Calculated properties

According to DFT (PBEsol), TaCu2Al in P4mm (remark: without LO-TO splitting) has a highest phonon wavenumber at q = 0 (without LO–TO splitting) of 316 cm-1.
According to MACE-MPA-0 (machine-learned potential), ordered Ta0.8Nb0.2Mo in P4/mmm (remark: without LO-TO splitting) has a highest phonon wavenumber at q = 0 (without LO–TO splitting) of 240 cm-1.
According to DFT (PBEsol), Co2NiCu3 in P3m1 (remark: without LO-TO splitting) has a highest phonon wavenumber at q = 0 (without LO–TO splitting) of 292 cm-1.
According to PET-MAD-S 1.6 (machine-learned potential), Pb8Te in I4/mmm (remark: without LO-TO splitting) has a highest phonon wavenumber at q = 0 (without LO–TO splitting) of 71 cm-1.
According to DFT (PBEsol), CaPd2InGa in P4/nmm (remark: without LO-TO splitting) has a highest phonon wavenumber at q = 0 (without LO–TO splitting) of 233 cm-1.
At the PET-MAD-S 1.6 (machine-learned potential) level, BaRhPdSb2 in P4/nmm (remark: without LO-TO splitting) shows a highest phonon wavenumber at q = 0 (without LO–TO splitting) of 200 cm-1.
At the DFT (PBEsol) level, AgSn5Sb4 in I4/mmm (remark: without LO-TO splitting) shows a highest phonon wavenumber at q = 0 (without LO–TO splitting) of 142 cm-1.
According to DFT (PBEsol), SrAg2SeTe in P3m1 (remark: without LO-TO splitting) has a highest phonon wavenumber at q = 0 (without LO–TO splitting) of 152 cm-1.